Simulation summary

When Mg2PdPt intermetallic (I4/mmm, tetragonal) is calculated with r²SCAN, the real part ε1 of the complex permittivity for 633 nm light is -12 and the imaginary part of the dielectric constant at a wavelength of 633 nm is 13. When potassium lead chloride (KPb2Cl5) (P21/c, monoclinic) is calculated with r²SCAN+rVV10, the second-order elastic constant C11 is 49.9 GPa, the second-order elastic constant C12 is 23.3 GPa, the second-order elastic constant C13 is 23.8 GPa, the second-order elastic constant C22 is 42.3 GPa, the second-order elastic constant C23 is 17.8 GPa and the second-order elastic constant C33 is 42.2 GPa. When manganese zirconium telluride (Mn2ZrTe4) (C2/m, monoclinic) is calculated with r²SCAN+rVV10, the E_f is -0.7 eV/atom. We ran r²SCAN on Ni2IrSn4 intermetallic (C2/m, monoclinic) and found that its Fermi-level density of states g(EF) in the presence of SOC is 0.47 per eV per atom. We ran r²SCAN+rVV10 on lithium uranium plutonium sulfide (LiUPuS4) (Imma, orthorhombic) and found that its E_f is -1.8 eV/atom. We ran r²SCAN on TiFe2Co5 intermetallic (I4/mmm, tetragonal) and found that its magnetic moment is 1.7 μB/atom. We ran r²SCAN on YNi4Pd intermetallic (F-43m, cubic) and found that its magnetic moment is 0.3 μB/atom. When sodium lead telluride (Na2Pb3Te4) (C2/m, monoclinic) is calculated with r²SCAN+rVV10 shifted to the HSE06 gap, the refractive index (589 nm, 53° from c) is 3.19, the index of refraction at 15° to the a-axis for a wavelength of 589 nm is 4.36 and the RI at 589 nm (along b) is 4.59.